Simulation summary

ilmenite-type VCuO3 (R-3), substitutional Ir impurity at the Cu site (Ir_Cu), substituted fraction x = 1/8 by TASK → net spin moment of the cell 2 μB, largest spin moment on one atom 1.002 μB
orthorhombic La3CaSe4 (Cmmm), neutral native Se interstitial (Se_i), 32-atom supercell, elemental reference states by DFT (LDA) (remark: doubtful: it includes the strain energy of another functional's geometry) → formation energy 0.11 eV
rhombohedral CuAuRh2Mg4 (R-3m), neutral Rh monovacancy (V_Rh), 32-atom supercell, elemental reference states by DFT-PBEsol → formation energy 0.73 eV
monoclinic Bi2Sb4S3Te6 (Cm), nanosheet, 2L by r2SCAN+D3(BJ) (remark: doubtful) → ionization energy 5.16 eV
CsCl-type AlPd, substitutional Pt impurity at the Al site (Pt_Al), substituted fraction x = 1/16 by TM (remark: doubtful) → substitution energy 0.56 eV
monoclinic ordered HfSe1.25Te0.75 (Pm), neutral Hf monovacancy (V_Hf) (next to 3 Se and 3 Te), 24-atom supercell, elemental reference states by PET-OMat-S+D3(BJ) (machine-learned potential) → formation energy 5.34 eV
tetragonal BiRhBa2N (P4/mmm), substitutional B impurity at the N site (B_N), substituted fraction x = 1/6 by DFT (r2SCAN) → substitution energy 2.29 eV
trigonal Fe8Ta3Mg (P3m1) by PBEsol+DMFT → largest lasting moment of a d shell in the paramagnet 0.894 μB, largest instantaneous moment of a d shell 1.995 μB